When P on the Si site neighboring a C monovacancy in 3C-SiC (F-43m) (3C polytype, charge 0, spin 1/2, about Cs symmetry, nucleus: P with 3 C at 1.86 Å, part of the defect, 3.19 Å from the atom with the most spin) is calculated with DD-PBE0 on HSE06 geometries, the Voronoi spin population of the atom is 0.013 electrons. We ran r²SCAN on HSE06 geometries on Ti on Hf's site in HfO2 (Pca21) (charge +1, spin 1/2, about C1 symmetry, nucleus: Ti with 7 O at 1.89 to 2.26 Å, part of the defect, 2.14 Å from the atom with the most spin) (remark: a lower, rearranged state exists; the electron may be partly the host's own) and found that its Voronoi spin population of the atom is -0.034 electrons. We ran HSE06 on W on the Zr site in monoclinic ZrO2 (P21/c) (charge 0, spin 1, about C1 symmetry, nucleus: Zr with 7 O at 2.05 to 2.28 Å, 3.44 Å from the atom with the most spin) and found that its Voronoi spin population of the atom is 0.008 electrons, its s-projected spin magnetization within the atom's PAW sphere is 0.002 electrons and its d contribution to the site's PAW-sphere spin magnetisation is 0.006 electrons.